Computed values

Ni3Pt5Si8Ge8 (space group I4/mmm, tetragonal) was studied in DFT-r2SCAN, where its ΔEf equals -0.30 eV per atom.

As substituting for Se (site 3 of 8) in Zr2SnPtSe8 (space group P3m1) (1 in 32) was studied in rVV10, where its density of states N(E) averaged over approximately EF ± 0.4 eV equals 0.190 states/eV per atom.

Within HISS, ScCuOS (space group R-3m, rhombohedral) is found to have a computed band gap of 2.84 eV.

Within MACE-MPA-0 (machine-learned potential), Ac4O4BrCl3 (space group I4mm, tetragonal) is found to have a polycrystalline shear wave velocity of 1.952 km s⁻¹ and a ΘD (elastic) of 231.0 K.

B2 IrAl (space group Pm-3m, cubic) was studied in r2SCAN+rVV10, where its density of states N(E) averaged over approximately EF ± 0.4 eV equals 0.312 states/eV per atom.

Within DFT-r2SCAN, the (100) surface of Ba2PbF6 (space group Immm) (6.4 Å film) is found to have an EA of 0.61 eV.

Within DFT (LDA), a (010)-oriented slab of Cd4ZnS5 (around 10 Å thick, {110} surface in the parent cubic setting, substitutional Se on the outermost S sites) is found to have an ionization potential (IP) of 5.81 eV.

Within rMS-RPBEl, Al substituting for Zn (next to 3 Au and 9 Zn) in AuZn5 (space group P-62m) (6.67% Al) is found to have a density of states N(E) averaged over approximately EF ± 0.4 eV of 0.198 states/eV per atom.

IrPdZnSn (space group I-4m2, tetragonal) was studied in DFT-PBEsol, where its density of states N(E) averaged over approximately EF ± 0.2 eV equals 0.330 states/eV per atom, its mean Fermi speed equals 7.354 10⁵ m/s, its modulus of rigidity (Hill average) equals 47.83 GPa, its polycrystalline Young's modulus (Hill) equals 132.2 GPa, its elastic stiffness constant C11 equals 218.5 GPa and its elastic stiffness constant C12 equals 157.8 GPa.

Within DFT-r2SCAN, Pd replacing Ni (Pd_Ni) (next to 2 Co, 3 Ni and 6 Si) in Co3Ni3Si4 (space group Pmm2, orthorhombic) (1 out of 12) is found to have a cell length a of 3.796 angstrom, a b of 4.780 angstrom, a c of 6.555 angstrom, an average nearest-neighbor distance at the 11-coordinate dopant site of 2.559 angstrom and a relative change in mean atomic volume of 1.199 %.

The (10-10) facet of Mg2Si (space group P-62m, hexagonal) (d_slab = 18.2 Å) was studied in r2SCAN+rVV10, where its work function φ equals 3.73 eV.

Within DFT-r2SCAN, MnIr3Al2 (space group P-3m1, trigonal) is found to have a ΔEf of -0.86 eV per atom.

Within DFT-HSE06, the (10-10) surface of Y3CuGa2Al3 (space group P-62m) (17.9 Å film) is found to have a density of states N(E) averaged over approximately EF ± 0.2 eV of 0.320 states/eV per atom.

I replacing Se (I_Se) (6-fold site) in CsGaSe2 (space group C2, monoclinic) (1 out of 16) was studied in DFT-HSE06, where its computed largest spacing between adjacent energy levels near the Fermi level equals 1.581 eV, its computed gap between the highest occupied and lowest unoccupied levels equals 1.121 eV, its total magnetic moment per cell equals 1 μB and its largest on-site spin moment equals 0.255 μB.

A neutral missing Fe atom (V_Fe) (next to 4 Fe and 8 Ni) in Fe3PtNi4 (space group I4/mmm, tetragonal) (32-atom supercell, referenced to the pure elements) was studied in DFT-r2SCAN, where its E_form equals 1.56 eV.

P replacing Te (P_Te) (site 3 of 3) in Pt5Se7Te3 (space group P1, triclinic) (1 out of 6) was studied in rVV10, where its density of states N(E) averaged over approximately EF ± 0.4 eV equals 0.306 states/eV per atom.

Y5Sc4In4 (space group P-1, triclinic) was studied in DFT-HSE06, where its density of states N(E) averaged over approximately EF ± 0.4 eV equals 0.677 states/eV per atom.

Within DFT-r2SCAN, BaHfP2 (space group C2/m) is found to have a cell length a of 6.866 angstrom, a b of 3.965 angstrom, a c of 7.575 angstrom, a density of 6.383 g/cc, an average nearest-neighbour interatomic distance of 2.809 angstrom and a mean bond length at the Hf site for 6-fold coordination of 2.686 angstrom.

Within HSE12, SrAl2S4 (space group I422) is found to have a hole effective mass mh* harmonically averaged over directions of 1.271 m₀.

Hg2Mg3Se3Te2 (space group Cm, monoclinic) was studied in DFT-r2SCAN, where its median optical excitation energy equals 4.918 eV.

WMo3Se6Te2 (space group Pm) was studied in r2SCAN+rVV10, where its cell length a equals 5.811 angstrom, its b equals 3.361 angstrom and its c equals 13.52 angstrom.

Within DFT (LDA), the (110) facet of AgIn2Sn2 (space group I4mm, tetragonal) (d_slab = 11.5 Å) is found to have a work function φ of 4.23 eV.

The (11-20) surface of CaAu2Al (space group R-3m) (8.9 Å film) was studied in HSEsol, where its work function φ equals 4.06 eV.

Within v2-sregTM, AuInSn (space group P4_2/mmc, tetragonal) is found to have a density of states N(E) averaged over approximately EF ± 0.4 eV of 0.344 states/eV per atom.